Task: estimate the r2SCAN meta-GGA result for ZrPtSi (Pnma).
Answer: bulk modulus K 196 GPa